Task: estimate the PBEsol (partly with r2SCAN force constants) + T-matrix and Boltzmann transport result for an O interstitial defect in InP (neutral point defects, number density 1·10²⁰ cm⁻³) (remark: the same calculation in r2SCAN missed its lab check; rough, as an atom is too loosely held to be harmonic).
Answer: reduction of the lattice thermal conductivity at 300 K 60 % and added thermal resistivity at 300 K 30 m K/kW

Q: What does rev-vdW-DF2 give for Hf(NMe2)4 adsorbed on bare Mo(110) (coverage 0.89 per nm², intact) (remark: the same calculation in r2SCAN+rVV10 missed its lab check)?
A: The adsorption energy (negative if bound) is -3.26 eV.

Task: estimate the rev-vdW-DF2//r2SCAN+rVV10 result for the reaction O-H* + AlMe2Cl → O-AlMeCl* + CH4 (first ligand exchange) on hydroxylated monoclinic ZrO2(-111) with 4.5 bridging OH/nm² (A = 1.33 nm² per surface cell) (remark: r2SCAN+rVV10 missed its lab check on barriers; a lower path may exist).
Answer: activation barrier (from the adsorbed state) 0.60 eV, transition-state energy (relative to the separated reactants) -1.58 eV and reverse barrier (from the adsorbed products) 1.71 eV

Task: estimate the a mean-field microkinetic model on optB88-vdW//rev-vdW-DF2 (worse than guessing on published processes) result for thermal ALD of Ru on Ru(0001) from Ru(dmbd)(CO)3, then HCOOH (doses: 10 Pa for 2 s then 100 Pa for 10 s, with 5 s purges, dmbd: 2,3-dimethylbutadiene) (remark: this model missed its lab check; the model has no sink for the precursor's carbon, so any that stays limits growth; no sign that the precursor is stable).
Answer: highest temperature of the ALD window (scanned from 50 to 400 °C) 400 °C

Task: estimate the transition-state theory on rev-vdW-DF2//r2SCAN+rVV10 result for bis(cyclopentadienyl)dihydridomolybdenum adsorbed on a full inhibitor layer of acetylacetone (enol) (bound by Hacac → C5H7O2* + ½ H2; 3.4 per nm²) on bare TiN(100) surface (lateral cell area 1.78 nm², under 10 Pa of gas) (remark: not checked against measurements; with estimated vibrations).
Answer: log10 of the equilibrium fractional coverage by the intact molecule, ignoring reactions (250 °C) -9.2

Q: What does rev-vdW-DF2 give for the surface reaction Ta(CH3)3_ads → Ta(CH3)2_ads + CH3_ads on TaSi2(10-12), Si termination (remark: this method puts whole depositions too far uphill; the surface itself rearranges)?
A: The reaction energy (each species adsorbed separately) is -0.53 eV.

Task: estimate the r2SCAN+rVV10 result for the reaction Si-H* + SnCl4 → Si-Cl* + SnHCl3 on H/Si(100)-(2×1) at one H per dimer atom (A = 1.18 nm² per cell) (remark: not checked against measurements).
Answer: reaction energy (from the separated reactants to the adsorbed products) -0.49 eV, reaction energy (from the separated reactants to the separated products) -0.19 eV and desorption energy of the gaseous product 0.30 eV

Task: estimate the ωB97M-V/C-PCM//B3LYP-D4 result for Si–N bond cleavage in the silicon nitride cluster model Si(NHSiH3)2(OH)-NHSiH3 by HF with acetic acid in aqueous solution (with 3 extra waters treated explicitly, 1 mol L⁻¹ preassembled etchant, via an associative path other than the lowest path identified) (remark: this method missed its lab check; ωB97M-V's Si-N barriers are far below those from measured etch rates).
Answer: Gibbs energy barrier at 25 °C (largest rise from the reactants or any minimum reached first) 44.8 kJ/mol

Task: estimate the PBEsol (partly with r2SCAN force constants) + T-matrix and Boltzmann transport result for substitutional W on the B site in zinc-blende BP (F-43m, No. 216) (charge state -1, free-carrier scattering neglected, defect concentration 1 × 10²⁰ cm⁻³) (remark: the same calculation in r2SCAN missed its lab check on dopants that give free carriers; from a small supercell, whose images affect the defect strongly).
Answer: mean phonon-defect scattering rate (1.5 THz) 2.3 ns⁻¹, mean phonon-defect scattering rate (2 THz) 14 ns⁻¹, mean phonon-defect scattering rate (3 THz) 1000 ns⁻¹, mean phonon-defect scattering rate (4 THz) 79 ns⁻¹, mean phonon-defect scattering rate (6 THz) 130 ns⁻¹ and mean phonon-defect scattering rate (8 THz) 160 ns⁻¹

Task: estimate the ωB97M-V//ωB97X-D3(BJ) result for the gas-phase dissociative electron attachment e⁻ + Mo(NtBu)2(NH2)2 → Mo(NtBu)2(NH2) + NH2⁻ (remark: not checked against measurements).
Answer: thermochemical threshold energy at 0 K 2.88 eV

Q: What does r2SCAN+rVV10 give for the 12-formula-unit anatase TiO2 cell containing 2 In_Ti and 1 oxygen vacancy (V_O) (energetically preferred among sampled configurations, mechanically free, P1 structure, axes a ≤ b of the anatase parent cell) (remark: not checked against measurements)?
A: The lattice constant a is 3.768 Å, the lattice constant b is 3.851 Å, the lattice constant c is 9.972 Å, the volume per formula unit is 36.18 Å³ and the largest deviation of a cell angle from 90° is 0.6 degrees.

Task: estimate the ωB97M-V/SMD//B3LYP-D4 result for the breaking of the Ge-H bond by aqueous HF2⁻ in germanium modeled as the cluster GeH(GeH3)F-H (adduct-free direct pathway, 1 M etchant, 3 added explicit waters) (remark: this method missed its lab check).
Answer: electronic energy of the reactant complex relative to the separated reactants -33.1 kJ/mol, electronic energy of the transition state relative to the separated reactants (Ge-F forms, Ge-O forms, Ge-H breaks and 2 H transfers) 71.1 kJ/mol and electronic energy of the product complex relative to the separated reactants -52.5 kJ/mol